We ran PBEsol + Boltzmann transport with a constant mean free path on ScIr3B [Pm-3m] (r2SCAN structure) (remark: not checked against measurements) and found that its orbital MR (B ⊥ I, Bλ = 100 T nm, three-axis average) is 0.41 %, its orbital MR (B ⊥ I, Bλ = 1000 T nm, three-axis average) is 21 %, its orbital LMR at B × MFP = 100 T nm (mean of three axes) is 0.33 % and its orbital LMR at B × MFP = 1000 T nm (mean of three axes) is 18 %.

We ran transition-state theory on rev-vdW-DF2//r²SCAN+rVV10 on the reaction MeSH → SMe* + H* (by S-H scission; MeSH = methanethiol) on clean (110) facet of Mo (1.12 nm² cell, gas at 10 Pa) (remark: this method missed its lab check on sticking probabilities; with estimated vibrations) and found that its log10 of the site-normalized net reaction rate in s⁻¹ at 150 °C, with competing channels neglected is 4.6, its log10 of the site-normalized net reaction rate in s⁻¹ at 250 °C, with competing channels neglected is 4.5, its log10 of the site-normalized net reaction rate in s⁻¹ at 350 °C, with competing channels neglected is 4.5 and its log10 of the site-normalized net reaction rate in s⁻¹ at 450 °C, with competing channels neglected is 4.5.

When gaseous SiMe(NH2)2 (name: diamido(methyl)silicon) is calculated with ωB97X-D3(BJ), the net atomic charge of silicon in the Hirshfeld scheme is 0.29 e, the q_Hirshfeld(CH₃) is -0.10 e, the Hirshfeld charge per amido ligand is -0.09 e, the unpaired spin population on silicon from Hirshfeld analysis is 0.68, the Hirshfeld spin population of the methyl group is 0.12 and the integrated Hirshfeld spin density on each amido ligand is 0.10.

We ran HSE06 on the complex formed by an interstitial F atom and an interstitial H atom in monoclinic hafnium oxide [P21/c, monoclinic] (net spin 1 μB at charge +1 and 0 μB at charge 0) (remark: such energies were too low in their lab check) and found that its photon energy of vertical emission on electron capture at charge +1, if radiative is 3.08 eV.

When an O atom (bonded to 2 In and 1 Ga; 3.04 Å from the defect) at interstitial H (charge +1; as a hydroxyl; nearest metals In at 2.6 Å, In at 2.7 Å, In at 2.8 Å, Ga at 2.8 Å and Zn at 2.9 Å) in InGaZnO4 quenched into the amorphous state at 270 K ps⁻¹ is calculated with r2SCAN (remark: not checked against measurements; a learned potential made the glass; includes a lasting rearrangement of the glass; without the cell's charged background, about 0.2 eV higher per unit of positive charge; with the core hole its sign may differ), the O 1s binding energy shift in the initial-state approximation, relative to the O mean in the pristine film is 0.00 eV and the initial-state chemical shift of the O 1s XPS binding energy from the same atom's defect-free value is 0.10 eV.

When CH3CH2CH3 adsorbed on Si-terminated ZrSi2(021) (axes c < a < b) is calculated with detailed balance with unit sticking on r²SCAN+rVV10//rev-vdW-DF2 (remark: the same calculation in rev-vdW-DF2 missed its lab check on binding energies), the log₁₀ of the desorption rate coefficient in s⁻¹ at 200 °C is 12.3, the log₁₀ of the desorption rate coefficient in s⁻¹ at 300 °C is 12.7 and the log₁₀ of the desorption rate coefficient in s⁻¹ at 400 °C is 13.0.

We ran r²SCAN+rVV10 on polar orthorhombic ZrO2 (space group 29) with a cation-site Ge fraction of 6.25% ((111) film at 0% biaxial strain, one quasi-random Zr30Ge2O64 cell, uniform polarization reversal with oxygen crossing the cation planes, through Pbcm) and found that its mean anion displacement relative to the cations is 0.798 angstrom and its effective charge per anion over the polarization reversal path is -2.03 e.

We ran r²SCAN+rVV10 on boron-doped Al0.67Sc0.33N, hexagonal BN-like polymorph with planarity enforced, 16.7% cation-site doping (clamped to the wurtzite phase's (0001) plane at +3% biaxial strain, one quasi-random Al24Sc16B8N48 cell) and found that its cell volume normalised by the number of cation sites is 21.90 Å^3, its lattice constant ratio (c/a) is 1.389 and its mean of the two in-plane normal stresses (positive in tension) is 0.8 GPa.